Simulation summary

compound  symmetry  case  method  result
ordered In₀.₅Ga₀.₃₇₅Al₀.₁₂₅N  Pm, no. 6  under biaxial strain of +2% in the (001) plane  GFN1-xTB (tight binding)  strain energy Es 4.674 meV per atom; mean in-plane stress σ∥ (positive = tensile) 2.462 GPa
Ba₂SrTi₃O₉  Cmmm, no. 65  under biaxial strain of +1% in the (001) plane  SevenNet-l3i5 (machine-learned potential)  strain energy Es 2.391 meV per atom; mean in-plane stress σ∥ (positive = tensile) 2.934 GPa
3C-SiC  -  under biaxial strain of +0.75% in the (110) plane  DFT (r2SCAN)  strain energy Es 2.066 meV per atom; mean in-plane stress σ∥ (positive = tensile) 4.319 GPa
ordered MgSn₀.₅Si₀.₅N₂  I4̄, no. 82  uniaxial [001] strain of +1.6%  PET-OMAD-S+D3(BJ) (machine-learned potential)  strain energy Es 0.676 meV per atom; longitudinal stress in uniaxial tension (+) or compression (−) 1.224 GPa